Computed values

Calculations on CdP2H [P21/c] with DFT (r2SCAN) yield a magnetic moment per atom of 0.0 μB/atom.
Calculations on CrFe2Pt4 [C2/m] with DFT (r2SCAN) yield a magnetic moment per atom of 0.6 μB/atom.
With r2SCAN+rVV10, we obtain for Na₁₃Ta₃W₂Se₂₀ [Cc] a magnetic moment per atom of 0.0 μB/atom.
Calculations on Ni₄GaSi₇ [P4̄3m] with DFT (r2SCAN) yield a magnetic moment per atom of 0.0 μB/atom.
Calculations on Ba₆Pt₅Te₁₁ [C2/m] with DFT (r2SCAN) yield a magnetic moment per atom of 0.0 μB/atom.
Calculations on WReAlSi₃ [Amm2] with DFT (r2SCAN) yield a magnetic moment per atom of 0.0 μB/atom.
With DFT (r2SCAN), we obtain for orthorhombic triiron boride a magnetic moment per atom of 1.8 μB/atom.
With DFT (r2SCAN), we obtain for Rb₂NaGdH₆ [Fm3̄m] (remark: the magnetic order is undecided) a magnetic moment per atom of 0.0 μB/atom.
Calculations on CeGe₇O₁₆ [C2] with hybrid DFT (HSE06) yield a magnetic moment per atom of 0.0 μB/atom.
Calculations on MnFe₃N₄ [P4mm] with DFT (r2SCAN) yield a magnetic moment per atom of 0.9 μB/atom.
With r2SCAN+rVV10, we obtain for GeSi₈C₉ [P3m1] a magnetic moment per atom of 0.0 μB/atom.
With r2SCAN+U, we obtain for Sr4MnTiO8 [Cmmm] a magnetic moment per atom of 0.0 μB/atom.
Calculations on Cu₂TiO₃ [P6₃/mmc] with hybrid DFT (HSE06) yield a magnetic moment per atom of 0.0 μB/atom.
Calculations on GaTiAsO₆ [P321] with hybrid DFT (HSE06) yield a magnetic moment per atom of 0.0 μB/atom.
With DFT (r2SCAN), we obtain for Ti2Mo2MnAlSi2 [I4/m] a magnetic moment per atom of 0.0 μB/atom.
With r2SCAN+U, we obtain for zinc tungsten oxide (ZnWO₄) [Cmcm] a magnetic moment per atom of 0.0 μB/atom.
Calculations on Ba₃SnS [Pnma] with r2SCAN+rVV10 yield a magnetic moment per atom of 0.0 μB/atom.
With DFT (r2SCAN), we obtain for Co2OsGe4Te2 [Pc] a magnetic moment per atom of 0.0 μB/atom.
With DFT (r2SCAN), we obtain for LiYH₄ [P2₁/m] a magnetic moment per atom of 0.0 μB/atom.
Calculations on Zr₅ZnGe₃ [P6₃/mcm] with DFT (r2SCAN) yield a magnetic moment per atom of 0.0 μB/atom.
Calculations on CsTa₈Si₈N₂₀ [P6̄m2] with r2SCAN+rVV10 (remark: the magnetic order is undecided) yield a magnetic moment per atom of 0.0 μB/atom.
Calculations on Ta₂CSb₂ [P3̄m1] with DFT (r2SCAN) yield a magnetic moment per atom of 0.0 μB/atom.
Calculations on Zn₂ZrTiN₄ [Pc] with hybrid DFT (HSE06) yield a magnetic moment per atom of 0.0 μB/atom.
Calculations on Ga₂TeS [Pnnm] with optB86b-vdW yield a magnetic moment per atom of 0.0 μB/atom.
With DFT (r2SCAN), we obtain for SmAu2Si2 [I4/mmm] (remark: 4f moments left out) a magnetic moment per atom of 0.0 μB/atom.
With DFT (r2SCAN), we obtain for YBi₁₅O₂₄ [Pm] a magnetic moment per atom of 0.0 μB/atom.
Calculations on Ba₄Cu₂MgScO₅TeSeF [P4/nmm] with HSE06+D3 yield a magnetic moment per atom of 0.0 μB/atom.
With DFT (r2SCAN), we obtain for Cd₂Pt₃S₈ [R3̄m] a magnetic moment per atom of 0.0 μB/atom.
Calculations on BaMn₃Co₈Sn₅ [P4/mmm] with DFT (r2SCAN) (remark: the magnetic order is undecided) yield a magnetic moment per atom of 0.0 μB/atom.
With PBE0, we obtain for Sr₂₃BeZr₄O₃₂ [Cm] a magnetic moment per atom of 0.0 μB/atom.
Calculations on Fe₂NiRhAs₈ [P1̄] with DFT (r2SCAN) yield a magnetic moment per atom of 0.0 μB/atom.
With r2SCAN+rVV10, we obtain for cesium tetrabromothallate (CsTlBr₄) [P2₁/c] a magnetic moment per atom of 0.0 μB/atom.